Calculations on a nanosheet of rhombohedral InTe [R$\bar{3}$m, rhombohedral] (1-layer) with rVV10 yield an average electron effective mass of 0.13 m_e.